We ran LDA on InGa2Se3 (Cm) and found that its mean electron effective mass is 0.08 m_e.
When AgInS2 (Pna21) is calculated with PW91 (remark: doubtful: it includes the strain energy of another functional's geometry), the formation energy is -0.44 eV/atom.
We ran HSE06 on a sheet of Zr2SnPtSe8 and found that its ionization energy is 5.88 eV.
We ran WC on a substitutional tin impurity (Sn_P) in a sheet of P (phosphorus) (site fraction 1/32) (remark: doubtful) and found that its work function is 5.70 eV.
We ran r2SCAN on a PtCu(10-11) slab (R-3m) (4.6 Å slab) and found that its density of states within about 0.2 eV of the Fermi level is 0.747 states/eV per atom.
We ran PBE on an arsenic-for-oxygen substitution (As_O) in zircon-type hafnium silicate (site fraction 1/24) and found that its substitution energy is 9.30 eV.
We ran WC on the (001) surface of Ba2SnO4 (I4/mmm) (20.2 Å film) and found that its electron affinity is 1.05 eV.
When a sheet of Hf3Se2S3Te is calculated with PET-OMat-S (machine-learned potential) (remark: doubtful: the cell and its end members may not have kept one structure), the energy of mixing from Hf3Se5Te and Hf3S5Te as such sheets is -0.614 meV/atom.
We ran HSE06@PBE on a sheet of InGa3Se4 (Cm) (layer number N = 1) and found that its calculated smallest direct gap is 2.692 eV.
We ran PBE+D3(BJ) on TiSn2Se6 (C2/m) and found that its density of states within about 0.2 eV of the Fermi level is 0.265 states/eV per atom.
We ran PBEsol on an antimony-for-silicon substitution (Sb_Si) (site 1 of 3) in SnSi3O8 (Pmmm) (site fraction 1/9) and found that its lattice constant a is 2.871 Å, its lattice constant b is 6.304 Å, its lattice constant c is 6.269 Å, its mean distance from the doped site to its 6 nearest neighbours is 2.031 Å and its change in volume per atom is 5.635 %.
When a hexagonal gadolinium oxide(0001) slab (P-3m1) (5.8 Å slab) is calculated with rigid-ion Morse (force field), the surface energy is 0.55 J/m2.